First-principles data

Cu3NS4 (I-42m), at the lattice parameters of Cu3BS4 by r2SCAN+D3(BJ) => density of states within about 0.2 eV of the Fermi level 0.281 states/eV per atom
ordered NbReS2.5Te1.5 (P3m1), (0001) biaxial strain, ε = +2% by DFT-LDA => density of states within about 0.4 eV of the Fermi level 0.740 states/eV per atom
BaCaLi2Bi4 (Imma) by GGA-PBEsol (remark: doubtful) => density of states within about 0.4 eV of the Fermi level 0.606 states/eV per atom
NiTiO3 (R3) by rigid-ion Morse (force field) => elastic Debye temperature 586.5 K
MnCo5Ga2 (I4/mmm) by MACE-MPA-0 (machine-learned potential) => formation energy -0.1 eV per atom
Sc3CoRh2Pt6 (C2/m), (001) biaxial strain, ε = -1.2% by HSE06 hybrid DFT => volume 15 Å³ per atom
NbMo3S4Se4 (P-6m2) by r2SCAN+D3(BJ) => density of states within about 0.4 eV of the Fermi level 0.208 states/eV per atom
SrMnIn3 (Pm-3m), uniaxial strain ε = +1% along [001] by HLE16 => largest spin moment on one atom 3.725 μB
C4H5BrClN3 (P-1), pressurized to 0.5 GPa by HISS => calculated smallest direct gap 3.770 eV
HfN (P6_3/mmc), initialized in the NiAs-type phase by DFT-LDA => calculated band gap 0.0 eV; vs measured: HfN (Fm-3m): band gap 0 eV (a metal, no gap)
Ca2CrO3I (P4/nmm) by DFT-LDA => lowest optical phonon at the zone centre (negative if imaginary) -53.44 cm⁻¹
ordered BiScSe2Te0.25S0.75 (Pm), at the lattice parameters of Bi4As4Se8TeS3 by r2SCAN+D3(BJ) => calculated band gap 1.1 eV
W3In (P4/mmm) by HISS => calculated band gap 0.0 eV
Rb2CdGeSe4 (I-4), at the lattice parameters of K2CdGeSe4 by r2SCAN meta-GGA => hole mass (harmonic mean over directions) 0.748 m_e, median energy of the optical transitions 5.692 eV
InSeO3H (P-1) by HSE06 hybrid DFT => calculated band gap 3.6 eV
RaCaScPO6 (F-43m) by GGA-PBEsol => electron effective mass 1.14 electron masses